DFT (r2SCAN) predicts that a Ga atom (neighbours O at 1.84, 1.87, 1.88 and 1.92 Å; nearest metal Ga at 2.82 Å; 2.29 Å from the defect) at an O vacancy (charge +2; the missing O was bonded to 1 Ga and 3 Zn; nearest metals Ga at 2.3 Å, Zn at 2.6 Å, Zn at 3.1 Å, Zn at 3.5 Å and Ga at 3.6 Å) in low-density a-InGaZnO4 model with ρ = 5.53 g·cm⁻³ (remark: not checked against measurements; a learned potential made the glass; without the cell's charged background, about 0.2 eV higher per unit of positive charge; with the core hole its sign may differ) has an initial-state Ga 1s core-level binding energy shift relative to the Ga average in the defect-free film of 0.77 eV and an initial-state Ga 1s core-level shift (CLS) from the same atom's binding energy in the pristine structure of 0.61 eV.